a-InGaO (In:Ga = 1:1), O atom (neighbours Ga at 1.84 Å (which has 4 O), In at 2.08 Å (6 O), In at 2.23 Å (7 O), In at 2.37 Å (6 O)), defect-free, melt-quenched sample 4, broadened by 1 eV, energy scale aligned to the experimental peak of ZnO / r2SCAN with a full core hole (remark: not checked against measurements; a learned potential made the glass) / oxygen K-edge photoabsorption cross section at peak 1 of 2 0.86 Mb / O K-edge XAS peak cross-section (peak 2 of 2) 1.01 Mb
a-InZnO (In:Zn = 1:3), O atom (of a hydroxyl; neighbours Zn at 1.98 Å (which has 4 O), Zn at 2.05 Å (4 O), Zn at 2.21 Å (4 O); H at 0.969 Å; 0.97 Å from the defect) at interstitial H (charge +1; as a hydroxyl; nearest metals Zn at 2.4 Å, Zn at 2.4 Å, Zn at 2.5 Å, Zn at 2.9 Å and Zn at 2.9 Å), broadening of 1 eV, energy axis shifted so the ZnO peak matches experiment / r2SCAN with a full core hole (remark: not checked against measurements; a learned potential made the glass) / oxygen K-edge photoabsorption cross section at peak 1 of 2 1.37 Mb / O K-edge XAS peak cross-section (peak 2 of 2) 1.03 Mb
am-InGaZnO₄, O atom (neighbours Ga at 1.88 Å (which has 4 O), Zn at 2.02 Å (3 O), Zn at 2.06 Å (5 O), In at 2.34 Å (3 O); 2.62 Å from the defect) at an O vacancy (charge 0; the missing O was bonded to 1 In, 1 Ga and 1 Zn; nearest metals In at 1.6 Å, Ga at 1.6 Å, Zn at 2.7 Å, Zn at 3.1 Å and Ga at 3.4 Å), broadening of 1 eV, energy axis shifted so the ZnO peak matches experiment / LAK with a full core hole on r2SCAN geometries (remark: not checked against measurements; a learned potential made the glass) / oxygen K-edge photoabsorption cross section at peak 1 of 2 1.22 Mb / O K-edge XAS peak cross-section (peak 2 of 2) 0.57 Mb
amorphous In-Ga-Zn-O (In:Ga:Zn = 3:1:1), O atom (neighbours In at 2.10 Å (which has 5 O), In at 2.16 Å (4 O), In at 2.26 Å (6 O), In at 2.45 Å (6 O); 2.27 Å from the defect) at an O vacancy (charge +2; the missing O was bonded to 3 In; nearest metals In at 2.1 Å, In at 2.2 Å, In at 2.3 Å, In at 3.2 Å and In at 3.3 Å), broadening of 1 eV, energy axis shifted so the ZnO peak matches experiment / r2SCAN with half a core hole (remark: not checked against measurements; a learned potential made the glass) / oxygen K-edge photoabsorption cross section at peak 1 of 3 1.05 Mb / O K-edge XAS peak cross-section (peak 2 of 3) 0.71 Mb / photoabsorption cross-section σ at the 3rd of 3 O K-edge peaks 0.69 Mb
amorphous In-Ga-Zn-O (In:Ga:Zn = 1:1:2), O atom (neighbours Ga at 1.80 Å (which has 4 O), Zn at 1.92 Å (4 O), In at 2.08 Å (5 O)), defect-free, melt-quenched sample 2, broadened by 1 eV, energy scale aligned to the experimental peak of ZnO / LAK with a full core hole on r2SCAN geometries (remark: not checked against measurements; a learned potential made the glass) / cross-section at the top of the only O K-edge NEXAFS peak 1.25 Mb
amorphous In-Ga-Zn-O (In:Ga:Zn = 1:3:6), O atom (neighbours Ga at 1.82 Å (which has 4 O), In at 2.03 Å (5 O), Zn at 2.16 Å (5 O)), defect-free, melt-quenched sample 1, broadened by 1 eV, energy scale aligned to the experimental peak of ZnO / r2SCAN with half a core hole (remark: not checked against measurements; a learned potential made the glass) / oxygen K-edge photoabsorption cross section at peak 1 of 3 1.02 Mb / O K-edge XAS peak cross-section (peak 2 of 3) 0.76 Mb / photoabsorption cross-section σ at the 3rd of 3 O K-edge peaks 0.49 Mb
amorphous In-Ga-Zn-O (In:Ga:Zn = 1:2:1), O atom (neighbours Ga at 1.80 Å (which has 4 O), Ga at 1.87 Å (4 O), Ga at 1.91 Å (5 O)), defect-free, melt-quenched sample 1, broadened by 1 eV, energy scale aligned to the experimental peak of ZnO / r2SCAN with half a core hole (remark: not checked against measurements; a learned potential made the glass) / oxygen K-edge photoabsorption cross section at peak 1 of 2 1.33 Mb / O K-edge XAS peak cross-section (peak 2 of 2) 0.85 Mb
amorphous In-Ga-Zn-O (In:Ga:Zn = 5:1:3), O atom (neighbours Zn at 2.01 Å (which has 4 O), In at 2.11 Å (5 O), In at 2.17 Å (7 O), In at 2.30 Å (6 O); 2.51 Å from the defect) at an O vacancy (charge +2; the missing O was bonded to 2 In and 1 Zn; nearest metals Zn at 2.0 Å, In at 2.4 Å, In at 2.5 Å, In at 3.4 Å and In at 3.5 Å), broadening of 1 eV, energy axis shifted so the ZnO peak matches experiment / r2SCAN with half a core hole (remark: not checked against measurements; a learned potential made the glass) / oxygen K-edge photoabsorption cross section at peak 1 of 3 1.30 Mb / O K-edge XAS peak cross-section (peak 2 of 3) 0.88 Mb / photoabsorption cross-section σ at the 3rd of 3 O K-edge peaks 0.40 Mb
amorphous In-Ga-Zn-O (In:Ga:Zn = 3:1:2), O atom (neighbours Ga at 1.85 Å (which has 4 O), Zn at 1.94 Å (4 O), In at 2.06 Å (5 O)), defect-free, melt-quenched sample 3, broadened by 1 eV, energy scale aligned to the experimental peak of ZnO / LAK with a full core hole on r2SCAN geometries (remark: not checked against measurements; a learned potential made the glass) / oxygen K-edge photoabsorption cross section at peak 1 of 3 0.96 Mb / O K-edge XAS peak cross-section (peak 2 of 3) 1.03 Mb / photoabsorption cross-section σ at the 3rd of 3 O K-edge peaks 0.40 Mb
amorphous In-Ga-Zn-O (In:Ga:Zn = 2:1:1), O atom (of a hydroxyl; neighbours Zn at 1.98 Å (which has 5 O), In at 2.06 Å (5 O); H at 0.985 Å; 0.98 Å from the defect) at interstitial H (charge +1; as a hydroxyl; nearest metals Zn at 2.5 Å, In at 2.5 Å, In at 2.6 Å, Ga at 2.7 Å and In at 3.1 Å), broadening of 1 eV, energy axis shifted so the ZnO peak matches experiment / r2SCAN with half a core hole (remark: not checked against measurements; a learned potential made the glass) / oxygen K-edge photoabsorption cross section at peak 1 of 3 0.56 Mb / O K-edge XAS peak cross-section (peak 2 of 3) 1.13 Mb / photoabsorption cross-section σ at the 3rd of 3 O K-edge peaks 1.23 Mb
amorphous In-Ga-Zn-O (In:Ga:Zn = 4:1:1), O atom (neighbours Ga at 1.86 Å (which has 4 O), In at 2.05 Å (5 O), In at 2.10 Å (5 O)), defect-free, melt-quenched sample 3, broadened by 1 eV, energy scale aligned to the experimental peak of ZnO / LAK with a full core hole on r2SCAN geometries (remark: not checked against measurements; a learned potential made the glass) / oxygen K-edge photoabsorption cross section at peak 1 of 5 0.99 Mb / O K-edge XAS peak cross-section (peak 2 of 5) 0.66 Mb / photoabsorption cross-section σ at the 3rd of 5 O K-edge peaks 0.50 Mb / absolute height of the 4th of 5 oxygen K-edge XAS peaks 0.53 Mb / absolute height of the 5th of 5 oxygen K-edge XAS peaks 0.45 Mb